Simulation summary

GdFeCo2B2 (Cmmm) by r²SCAN → V/N 11.2 Å^3/atom
Li6NiZn2Si3 (Imm2) by r²SCAN → V/N 13.1 Å^3/atom